First-principles data

Calculations on the (101) surface of CoNiSi4 (P4/mmm) (12.3 Å film) with PBE (remark: doubtful: it includes the strain energy of another functional's geometry) yield a surface energy σ of 1.32 J m⁻².